Simulation summary

formula	space group	system	theory	remark	work function [eV]
AuSc	-	film, in (110) orientation,, ~14 Å thick, outermost Sc replaced by Li	HSE06	-	3.49
YAu2In	-	(11-20) film, about 9 Å thick (on the ordered crystal's own axes), with Pd for the outermost Au	HSE06	-	3.86
Co2PdSc3(110) surface	P4/mmm, #123	8.9 Å thick film	BEEF-vdW	doubtful	4.02
C2Ga2Mo3Ti(11-20) surface	P3m1, #156	4.5 Å thick film	PBEsol	-	3.91
Co6HfZn5	-	film, in (010) orientation,, roughly 12 Å in thickness, a {110} face of the cubic parent, outermost zinc substituted with lithium	N12	-	2.80
IPdTe(001) surface	P4_2/mmc, #131	8.4 Å thick film	r2SCAN+SOC	-	4.75
Cu2Si2Sr(100) surface	I4/mmm, #139	6.2 Å thick film	SOGGA	-	3.84
SrRh2SiGe	P4/nmm	(110) surface, 6.3 Å film	r2SCAN+SOC	-	3.62
L21 AlPd2Ti(110) surface	-	19.7 Å thick film	optB86b-vdW	-	4.43
quaternary Heusler MnRhCoSn	F-43m	(110) surface, 6.4 Å film	r2SCAN	doubtful	4.54
Hf2NiSi2	C2/m	(010) surface, 7.7 Å film	HSE06	-	4.27
Ta2MnRu	P4/mmm	(110) surface, 4.3 Å film	r2SCAN	doubtful	4.43
C2InSnTi4(11-20) surface	P-6m2, #187	7.8 Å thick film	SG4	-	3.45
In6NiRh5(001) surface	P2/m, #10	13.7 Å thick film	PBEsol	doubtful: the k-mesh, or the interpolation on it, may be too coarse	4.66
W2RuPt	I4/mmm	(100) surface, 3.9 Å film	HSE06	-	4.48
MgYAl4	Immm	(100) surface, 4.5 Å film	LDA	-	4.24
As4Sc5Se(010) surface	Immm, #71	8.1 Å thick film	r2SCAN+SOC	-	3.68
MgNi2Si2Y(11-20) surface	P-3m1, #164	6.0 Å thick film	LDA	-	4.34
Ag2Mg6Pt(10-10) surface	P-3m1, #164	4.1 Å thick film	r2SCAN+SOC	doubtful	3.41
CsVSe3	C2221	(110) surface, 12.9 Å film	HISS	-	4.21
BaPdSiGe2	I4mm	(100) surface, 9.0 Å film	r2SCAN+SOC	-	3.62
SrPdP	P-6m2	(11-20) surface, 6.1 Å film	r2SCAN	-	3.28
HfMn2	P63/mmc	(10-10) surface, 12.6 Å film	r2SCAN	doubtful: the cell isn't fully relaxed	3.79
Mo5Ta(11-20) surface	P-3m1, #164	4.5 Å thick film	PBEsol	-	4.51